Calculated properties

formula	symmetry	case	theory	remark	result
amorphous In-Zn oxide (In:Zn = 2:1)	-	In atom (neighbours O at 2.08, 2.11, 2.17, 2.25 and 2.35 Å; H at 1.81 Å; nearest metal Zn at 3.03 Å; 1.81 Å from the defect) at interstitial H (charge -1; as H on metal; nearest metals In at 1.8 Å, In at 1.8 Å, In at 3.2 Å, In at 3.5 Å and In at 3.6 Å)	HSE06 ΔSCF on r2SCAN geometries	not checked against measurements; a learned potential made the glass; usually not the lowest form at this charge; includes a lasting rearrangement of the glass; without the cell's charged background, about 0.2 eV higher per unit of positive charge	core-level In 3d binding-energy shift (relative to its element's mean in the defect-free film) -0.29 eV
tantalum disilicide (TaSi2)	P6222, hexagonal	cleavage along the (0001) plane, C40-type, cleavage between two mixed Ta–Si planes spaced 2.19 Å apart	DFT-r2SCAN	-	traction (at a rigid opening of 1.05 Å) 29.8 GPa; traction (at a rigid opening of 1.4 Å) 18.6 GPa; traction (at a rigid opening of 1.9 Å) 7.31 GPa; traction (at a rigid opening of 2.6 Å) 2.16 GPa; traction (at a rigid opening of 3.6 Å) 0.56 GPa
amorphous indium gallium zinc oxide with an atomic ratio of In:Ga:Zn = 1:2:1	-	In atom (neighbours O at 2.05, 2.18, 2.20, 2.21, 2.21 and 2.49 Å; nearest metal Ga at 3.11 Å; 4.61 Å from the defect) at an O vacancy (charge +1; the missing O was bonded to 3 Ga; nearest metals Ga at 1.8 Å, Ga at 1.9 Å, Ga at 2.2 Å, Zn at 2.8 Å and Ga at 3.5 Å)	LAK on r2SCAN geometries	not checked against measurements; a learned potential made the glass; the isotropic part lacks core polarization; this form is never the stable one in HSE06	isotropic ¹¹⁵In hyperfine coupling 39.7 MHz; principal ¹¹⁵In hyperfine value (smallest in size) 38.8 MHz; principal ¹¹⁵In hyperfine value (middle in size) 39.1 MHz; principal ¹¹⁵In hyperfine value (largest in size) 41.3 MHz
amorphous In-Ga-Zn oxide (In:Ga:Zn = 3:2:1)	-	O atom (bonded to 1 In and 2 Ga at 1.83 to 2.24 Å), defect-free, quenched sample 8	LAK on r2SCAN geometries	such values missed their lab check; a learned potential made the glass	quadrupole coupling C_Q of ¹⁷O 4.35 MHz
Si dangling bond (backed by two O and one Si) with Sb in place of the Si near the interface of SiO2 on Si(001) (model 2)	-	0.9 Å from interface 1 on the amorphous SiO2 side	HISS	one site in one model; shallow levels aren't counted	stable charge across the gap of Si 0.00 e
a-HfO2 between two TaN(001) contacts (4.8 extra O/nm²)	-	Ta atom (bonded to 4 N at 2.10 to 2.28 Å and 1 O at 2.16 Å; 2.3 Å from the defect's centre; in the electrode's outer plane) at an N vacancy (0.3 Å outside the electrode's outer plane) in a stack	r2SCAN ΔSCF	atoms' shifts narrowly missed their lab check; one small model of the interface; the stack has a lower, rebuilt form; includes a wider rearrangement of the stack; atoms move off their sites	difference of the Ta 4f binding energy from that of gaseous TaF5 (the solid's counted from the Fermi level, and the gas's from the vacuum level) -12.10 eV; core-level Ta 4f binding-energy shift (relative to the mean line inside the electrode without the defect) -0.24 eV
Hhfac adsorbed on Ir(100)	-	Hhfac: hexafluoroacetylacetone (enol)	optB88-vdW//rev-vdW-DF2	the same calculation in rev-vdW-DF2 missed its lab check	adsorption energy (negative if bound) -2.43 eV; formation energy (against H2O(g), CH4(g), HF(g) and H2(g)) 7.11 eV
single H adatom on uncoated RuAl(110)	-	-	rev-vdW-DF2	-	distance to the nearest Ru atom (at the easiest hop's saddle) 1.67 Å; height above the clean surface's outermost atom (at the easiest hop's saddle) 1.32 Å; Bader charge (at the easiest hop's saddle) -0.34 e; magnitude of its Hirshfeld spin moment (at the easiest hop's saddle) 0.00 μB
adsorbed AlCl3 on the Al-terminated (001) surface of θ-CuAl2 with a 1-dimethylamino-2-propoxide (dmap) precoverage of 2.2 per nm²	-	1.83 nm² cell, dmap: 1-dimethylamino-2-propoxide	rev-vdW-DF2	this method missed its lab check on clean surfaces; the surface itself rearranges; the layer rearranges into a higher form than its reference, and a lower one may exist; the clean surface's cell may differ in width	change in adsorption energy from the clean surface (positive if weaker) -0.17 eV
H3PO4-induced splitting of Si(OSiH3)F2-OSiH3 (SiO2 model cluster) at its Si–O bond under aqueous conditions	-	no additional explicit waters, 1 M etchant, associative pathway	ωB97M-V/C-PCM//B3LYP-D4	this method missed its lab check	Gibbs energy barrier at 25 °C (largest rise from the reactants or any minimum reached first) 63.2 kJ/mol; log10 of the Eyring rate per bond in s⁻¹ (25 °C, 1 mol/L of etchant) 1.7
t-Hf0.5Zr0.5O2 (101) slab in vacuum (P42/nmc, 6 cation layers)	-	indexed on a 3.6 × 3.6 × 5.2 Å cell, Hf and Zr in alternate planes, bare, doped with 1 Y for Hf and 1 interstitial H per 45 Å² cell, dopants in the middle layers	r2SCAN+rVV10	not checked against measurements; the doped film is only metastable	mean effective coordination number of Y 7.7; mean bond length of Y 2.333 Å; mean Bader charge of Y 2.26 e; shortest distance from Y to H 2.96 Å; mean change in the bond vectors far from the dopants 0.11 Å
CH3N(CH3)NH(a) → N(CH3)2(a) + NH(a), HfN(100), Hf/N termination	-	-	optB88-vdW//rev-vdW-DF2	the same calculation in rev-vdW-DF2 missed its lab check	activation barrier from the adsorbed reactant 0.70 eV